First-principles data

We ran r2SCAN+rVV10 on ClF3 adsorbed on the bare (111) facet of Rh (coverage 1.01 per nm², reacted: split into Cl (on Rh) and 3 × F (on Rh), 3 Cl-F bonds opened) and found that its min. d(Cl–Rh), adsorbate Cl to surface Rh is 2.42 Å and its min. d(F–Rh), adsorbate F to surface Rh is 2.12 Å.